DFT results

Al on Si's site in 4H-SiC (P63mc) (4H polytype, charge 0, spin 1/2, on the hexagonal site of Si, about C1 symmetry, nucleus: C with 3 Si at 1.85 to 1.86 Å and 1 Al at 2.01 Å, with the most spin) was studied in PBEsol on HSE06 geometries (remark: the cell is far too small for this state; sensitive to the k-mesh), where its Voronoi spin population of the atom equals 0.069 electrons. Within PBEsol, charge-compensated Y/Ge co-doped polar orthorhombic ZrO₂ (Pca2_1) with Y on 12.5% and Ge on 6.25% of cation sites and vacancies on 3.12% of O sites (mechanically free, single Zr₂₆Y₄Ge₂O₆₂ SQS, monodomain, long axis as 1, polarization as 3, sign of P taken from the fluorite reference) (remark: not checked against measurements) is found to have an elastic constant C11 of 293 GPa, an elastic constant C22 of 351 GPa, an elastic constant C33 of 338 GPa, an elastic constant C23 of 116 GPa, an elastic constant C13 of 97 GPa and an elastic constant C12 of 120 GPa. Within r²SCAN+rVV10 on rev-vdW-DF2 geometries, an ordered monolayer of the aminosilane C16H37NSi (O-H* + R-SiMe2(NMe2) → O-SiMe2R* + HNMe2, R = dodecyl) on (0001) plane of low quartz (α-SiO₂) with a silanol number of 9.7 OH/nm² (all geminal) (molecules packed at 2.44 per nm², 2 to a cell) (remark: this kind of calculation missed its lab check; such changes were mostly too negative) is found to have a work function change upon coating (vacuum level shift, no band bending) of -0.97 eV. The Bi_Si defect in β-Si₃N₄ was studied in DD-RSH-CAM, where its nearest-neighbour distance d_NN of Bi (neighbour: N), charge -3 equals 2.20 Å, its off-center displacement of Bi (charge state -3) equals 2.06 Å, its nearest-neighbour distance d_NN of Bi (neighbour: N), charge -5 equals 2.27 Å and its off-center displacement of Bi (charge state -5) equals 2.15 Å. Within one-shot HSE06 on r²SCAN+rVV10 orbitals and geometries, a free-standing (100) film of 7 cation layers cut from antipolar orthorhombic (Pbca) HfO2 (indexed on a 10.0 × 5.2 × 5.0 Å cell, bare) (remark: this method missed its lab check; the k-mesh can miss a band edge) is found to have an IP (bulk VBM, higher-vacuum-level side) of 8.71 eV and a bulk-referenced ionization potential on the side with the lower vacuum level of 8.49 eV. Within HSE06 on r²SCAN+rVV10 geometries, a vacancy of N at the 180° domain wall on (21-30) in wurtzite AlN (an IDB* with a kink every 2½ cells, whose step moves those kinks, at +4% biaxial strain across the polar axis, charge +1, one defect per 83 Å² of wall) (remark: not checked against measurements; uncorrected for its images' field, which can attract the wall) is found to have an E_b to the domain wall (positive if attractive) of 0.145 eV and an energy difference between the two domains (absolute value) of 0.000 eV. Within LDA, R-type 2L-MoSe₂ in a sliding-induced stacking transition from AbA BcB to AbA CaC (under a normal load of 1 GPa, stacking sequence read from the bottom, uppercase = anion) (remark: the same calculation in r2SCAN+rVV10 missed its lab check) is found to have a width of a shear domain wall in the Frenkel–Kontorova model of 2.94 nm. SiClN(C(CH₃)(NCH(CH₃)₂))(CH(CH₃)₂) on the Co/Si-terminated CoSi(100) surface was studied in r²SCAN+rVV10//rev-vdW-DF2 (remark: the same calculation in rev-vdW-DF2 missed its lab check; the slab's lower magnetic state isn't used), where its formation energy, gas references CH₄, NH₃, SiH₄, HCl and H₂ equals 4.14 eV.